Simulation summary

GaZn$_{2}$Cd [P4/mmm, tetragonal], using the AuZn$_{2}$Ga cell parameters by PBEsol (remark: doubtful) -> average v$_{F}$ 12.86 10⁵ m/s